r2SCAN meta-GGA run on trigonal CdAgLaP₂ (space group P3m1) finished: E_form = -0.8 eV per atom
DFT-LDA run on trigonal Nb₅Ta (space group P3̄m1) (remark: doubtful: it includes the strain energy of another functional's geometry) finished: E_form = 0.0 eV per atom
HSE06 hybrid DFT run on tetragonal Ga₂Te₃ (space group I4₁md) finished: E_form = -0.4 eV per atom; vs experiment: Ga2Te3 (F-43m): formation enthalpy = -199 kJ/mol (298 K, calorimetry)
HSE06 hybrid DFT run on monoclinic PtNiSrGe (space group P2/m), superlattice with a 1 + 1 repeat (remark: doubtful: it includes the strain energy of another functional's geometry) finished: E_form = -0.6 eV per atom
r2SCAN meta-GGA run on tetragonal Hf₂As (space group I4/mmm) finished: E_form = -0.8 eV per atom
rVV10 run on cubic Ni₄ZrMg (space group F4̄3m) finished: E_form = -0.4 eV per atom
GGA-PBEsol run on CrRh3Zn2 (space group P4/mmm) finished: E_form = -0.3 eV per atom
optB88-vdW run on monoclinic VZn₂Se₂S₂ (space group C2), superlattice with a 1 + 1 repeat finished: E_form = -0.8 eV per atom
mBEEF run on rhombohedral Mo₃Cr₃Si₂ (space group R3̄), superlattice with a 2 + 2 repeat finished: E_form = -0.1 eV per atom
DFT-LDA run on monoclinic RuTiZrHfN₄ (space group P2/m), superlattice with a 1 + 1 repeat (remark: doubtful: it includes the strain energy of another functional's geometry) finished: E_form = -1.5 eV per atom
r2SCAN meta-GGA run on rhombohedral ScRbSe₂ (space group R3m) finished: E_form = -1.8 eV per atom
PET-OMAD-S (machine-learned potential) run on monoclinic Ir₂W (space group C2/m) finished: E_form = -0.2 eV per atom